Computed values

Li₂Si (space group R3̄m), -2% [0001] uniaxial strain; GGA-PBEsol; mean transverse strain ε_trans: 0.188 %